First-principles data

## P4Sc3V (P3m1)
HISS results
volume per atom: 17.6 Å³/atom

## ordered SrCaMgAs0.5P1.5 (Cm)
PET-OMat-S+D3(BJ) (machine-learned potential) results
volume per atom: 24.2 Å³/atom

## ordered Hg0.5Zn0.5S0.5Se0.5 (Pmm2)
r2SCAN results
volume per atom: 24.2 Å³/atom

## Ba2O4Pt (Pbam)
optB86b-vdW results
volume per atom: 16.1 Å³/atom